First-principles data

The band of the rock of SiH2 bonded to two Si (one mode per cell) at the reacting site before the step Cl* + H* → HCl(g) (with both atoms from the first of two neighbouring top atoms that aren't dimerised (SiH-Cl and SiH-H); each site atom also has an outer H) on otherwise H-covered Si(001)-2×1 (2.4 nm² cell) was studied in PBEsol (remark: not checked against measurements; less sure, as it couples to atoms that were held), where its absolute IR intensity A per cell (E-field perpendicular to the surface) equals 0.0 km/mol. Within r²SCAN+rVV10, the reaction Si-O + H2O → Si-OH + H-O of one molecule with one Si-O bond in amorphous Si4O5N2 (at one 1.67 Å bond picked for a low product, with the attacked Si bonded to 3 O and 1 N, and the leaving O to 2 Si at an angle of 91° to the bond, before the molecule comes) (remark: a learned potential made the glass) is found to have a partial charge of the attacked silicon from Bader analysis of 3.21 e and a net atomic charge of the leaving O from Bader analysis of -1.62 e. Within r²SCAN+rVV10, WCl6(ads) on β-Si3N4(0001), surface termination 6.0 NH2/nm² + 6.0 NH/nm² (molecular adsorption, coverage 0.67 nm⁻²) (remark: the gap nearly closes, so it's sensitive to the cell and method) is found to have a shortest nonbonded Cl···H distance between adsorbate Cl and surface H of 2.75 Å and a largest W-Cl bond length change upon adsorption of 0.038 Å. A surface Si atom (bonded to 2 Si and 4 Ti, and to Ru of the adsorbate; 0.1 Å above the adsorbate-free surface's top heavy atom) beside intact adsorbed RuCp2 on bare C54-TiSi2(001) (coverage 0.64 per nm²) was studied in RPBE ΔSCF on r²SCAN+rVV10 geometries (remark: its lab check passed, but had no case like this; the thin slab distorts; the surface is metastable, as it has a lower form; partly dissociated, with a bond stretched by over 18%), where its BE(Si 2p3/2) relative to the Fermi edge with single-line experimental calibration equals 99.34 eV and its XPS chemical shift of Si 2p3/2 from the substrate component equals 0.26 eV. Interstitial Mo in YAl3N4 (Cm) (an ordered alloy) was studied in HSE06 (remark: the guest may have taken a host atom's site; this charge state isn't settled), where its d_min(Mo–N), q = +5 equals 1.84 Å. one H2O molecule on free-standing monolayer h-BN with a ten-atom hole (two fused rings) whose 8 rim atoms each carry one H (the relaxed defect's two sides differ, and one is called the upper, at the transition state for passing through) was studied in r²SCAN+rVV10 (remark: the molecule can also react with the sheet), where its longest O-H bond length in the molecule equals 0.967 Å, its pore dilation (average lateral displacement of the closest sheet atoms away from the guest species) equals 0.04 Å, its maximum displacement d_max of any atom in the sheet equals 0.77 Å, its substrate deformation energy equals 0.06 eV and its total spin moment Ms equals 0.00 Bohr magnetons. Within ωB97M-V//PBE0-D3(BJ), the gas-phase reaction InH2(tBu) → InH2 + tBu (remark: not checked against measurements) is found to have a reaction enthalpy for bond cleavage at 298 K of 217.6 kJ/mol, a Gibbs energy change on reaction at 298 K and 1 bar of 169 kJ/mol, a Gibbs energy change on reaction at 500 K and 1 bar of 135 kJ/mol and a Gibbs energy change on reaction at 700 K and 1 bar of 103 kJ/mol. the aqueous cleavage of the Hf-N bond of Hf(NH2)3-NHHf(NH2)3 (a cluster model of a nitrogen-rich nitride of Hf) by H2O2 (keeping its O-O bond) (3 additional explicit waters, etchant concentration 1 mol/L, via initial coordination of the entering group to the metal) was studied in r²SCAN-D4/SMD//B3LYP-D4 (remark: this method missed its lab check; in ωB97M-V/SMD it lies below a neighboring minimum, so is no barrier from that side; includes the metal's uptake of water; the metal may hold too few waters; forms with a further bridge, which can be much lower, were left out), where its Gibbs energy ΔG of the Hf–N bond-breaking transition state TS3 at 25 °C referenced to infinitely separated reactants equals -452.5 kJ/mol. The reaction WF5* + H2 → WHF4* + HF on amorphous SiO2 with 4.1 OH per nm², carrying the product of O-H* + WF6 → O-WF5* + HF (1.45 nm² cell, gas at 10 Pa) was studied in transition-state theory on ωB97M-V//r²SCAN+rVV10 (remark: not checked against measurements; one patch of a glass that a learned potential made; the reference surface relaxed to a lower form; the slab has a lower form), where its log10 of net reaction events per site per second at 150 °C, disregarding competing reactions equals -18.5, its log10 of net reaction events per site per second at 250 °C, disregarding competing reactions equals -14.5, its log10 of net reaction events per site per second at 350 °C, disregarding competing reactions equals -11.8 and its log10 of net reaction events per site per second at 450 °C, disregarding competing reactions equals -9.9. Within ωB97X-D3(BJ), gaseous GeO(OH)⁻ (singlet, anion of: hydroxooxogermanium) is found to have a Hirshfeld charge on Ge of -0.01 e, a Hirshfeld charge of the lone O atom attached to the central Ge atom of -0.64 e and an OH group charge (Hirshfeld) of -0.35 e. Within ωB97M-V with measured sublimation enthalpies, the reaction Mo((CH3)3CN)2Cl2(g) + 2 AlH3(N(CH3)3)(g) → Mo(s) + 2 AlCl(g) + 3/2 CH3C(CH2)CH3(g) + 2 N(CH3)3(g) + 2 HCN(g) + 5 H2(g) (remark: this method missed its lab check) is found to have an enthalpy change of the reaction at 298 K of 4.67 eV. Within r²SCAN, an In atom (neighbours O at 2.09, 2.09, 2.16 and 2.24 Å; H at 2.23 Å; nearest metal Ga at 2.83 Å; 2.1 Å from the defect) at an O vacancy holding one H (charge 0; as H on metal; the missing O was bonded to 2 In, 1 Ga and 1 Zn; nearest metals In at 2.0 Å, In at 2.1 Å, In at 2.5 Å, Zn at 2.6 Å and Ga at 3.2 Å) in amorphous In-Ga-Zn-O (In:Ga:Zn = 3:1:1) (remark: a learned potential made the glass; this form is never the stable one in HSE06) is found to have a s-orbital spin population in the atom's PAW sphere of 0.044 electrons, a p contribution to the atom's net spin in its projector augmented-wave (PAW) sphere of 0.036 electrons and an atomic d spin population ρd within the PAW radius of 0.009 electrons. Within PBEsol, a 2-atom Ag cluster on bare ZrN(100) (unreacted with the surface) (remark: the same calculation in r2SCAN+rVV10 missed its lab check; the program warned about an electronic state) is found to have an energy of the heaped or upright form less the flat-lying form of 0.52 eV. Within ωB97X-D3(BJ), gaseous Ge(dmamp)2 (name: bis(1-dimethylamino-2-methyl-2-propoxo)germanium) is found to have a zero-point energy of 10.995 eV. Within r²SCAN ΔSCF, an O atom (neighbours Ga at 1.88 Å (which has 4 O), Ga at 1.90 Å (4 O), Zn at 1.96 Å (4 O); 3.41 Å from the defect) at an O vacancy holding one H (charge +1; as H on metal; the missing O was bonded to 1 In, 1 Ga and 2 Zn; nearest metals Ga at 1.8 Å, Zn at 1.9 Å, In at 2.4 Å, Zn at 2.6 Å and Ga at 3.6 Å) in amorphous In-Ga-Zn-O (In:Ga:Zn = 1:3:2) (remark: not checked against measurements; a learned potential made the glass; without the cell's charged background, about 0.2 eV higher per unit of positive charge) is found to have an O 1s XPS binding energy shift vs. the mean over O atoms in the defect-free film of -0.53 eV. The reaction Si-O + H2O → Si-OH + H-O of one molecule with one Si-O bond in amorphous SiO2 with one OH group to six Si (modelled as Si36O75H6) (at one 1.63 Å bond picked for a low transition state, with the attacked Si bonded to 4 O, and the leaving O to 2 Si at an angle of 138° to the bond) was studied in PBE0-D3(BJ) on r²SCAN+rVV10 geometries (remark: the same calculation in r2SCAN+rVV10 missed its lab check on reaction energies; the glass is a bond-switching model), where its overall reaction energy from the free gas molecule and guest-free glass to the product (negative if downhill) equals -0.27 eV. Within PBE0-D3(BJ)/SMD//B3LYP-D4, In–O bond cleavage in In(OH)2(H2O)-OIn(OH)2(H2O) (a cluster model of In2O3) by F⁻ in aqueous solution (3 additional explicit waters, etchant concentration 1 mol/L, via initial coordination of the entering group to the metal) (remark: this method missed its lab check; the metal has fewer neighbors than in many solids, so may react far more easily than its film; the metal may hold too few waters; ωB97M-V's barriers on metals are below measured ones; forms with a further bridge, which can be much lower, were left out) is found to have a ΔG‡(25 °C, largest rise from reactants or any earlier minimum) of 31.2 kJ/mol and a log₁₀(k_TST/s⁻¹) per bond (25 °C, [etchant] = 1 M) of 7.3. Within DD-r²SCAN, Te on O's site in monoclinic HfO2 (P21/c) (on the O site with 4 Hf neighbours at a mean 2.20 Å, net spin 0 μB at charge +4 and 1 μB at charge +3) (remark: it has rearranged away from the named sites; one charge is never the lowest (negative U); an unsure charge correction) is found to have a configuration-coordinate difference ΔQ between the q = +4 and q = +3 equilibrium geometries of 3.87 amu^½ Å and a max. atomic displacement, +4/+3 of 0.26 Å. The ligand transfer F* + BCl3 → Cl* + BFCl2, which hands Cl to a top Hf atom (originally bonded to 6 F) on amorphous HfF4 (1.39 nm² cell) was studied in HSE06-D3(BJ)//r²SCAN+rVV10 (remark: r2SCAN+rVV10 missed its lab check on barriers; a lower path may exist; much of the barrier may be the way back from a partly reacted state; one site of one small amorphous model), where its ETS − E_separated reactants equals -0.31 eV, its reverse barrier height referenced to the adsorbed products equals 0.34 eV and its highest overall barrier between any state and a later state, with the desorption step counted equals 0.21 eV. Within PBEsol, a S(i) center in Nb (Im-3m) (remark: not checked against measurements) is found to have a relative formation energy of S (most stable site = 0) of 0.00 eV. the [SnCl(H2O)5]³⁺ complex in water (octahedral, S = 0) was studied in B3LYP-D4/C-PCM with 12 explicit outer waters, where its average first-shell Sn–Cl distance equals 2.373 Å, its mean bond length ⟨Sn–Ow⟩ equals 2.106 Å, its number of solute–outer water hydrogen bonds with the solute as donor equals 9 and its number of hydrogen bonds donated to the solute by outer-shell water molecules equals 1. the gas-phase dissociation SnPhCl3⁺ → SnCl3 + Ph⁺ was studied in ωB97M-V//ωB97X-D3(BJ) (remark: not checked against measurements), where its dissociation energy (T = 0 K) equals 1.92 eV. AlH2I* dissociation to AlH2* + I* at the (111) surface of copper was studied in rev-vdW-DF2 (remark: this method puts whole depositions too far uphill), where its reaction energy with each species adsorbed separately equals 0.05 eV. Within r²SCAN+rVV10, tetragonal (P4mm) PbTiO3(001) sandwiched between short-circuited Pt(001) electrodes (17 cation planes thick, ending in PbO, fcc Pt strained to fit the film, abrupt single-domain model, with Ca in place of all the outermost cations at its top interface, polarized toward the top interface) (remark: not checked against measurements; carriers spilled into the film in r2SCAN+rVV10, so barriers and fields reflect a pinned band edge, not the interface) is found to have a Φn(top interface) − Φn(stoichiometric top interface) of -1.28 eV.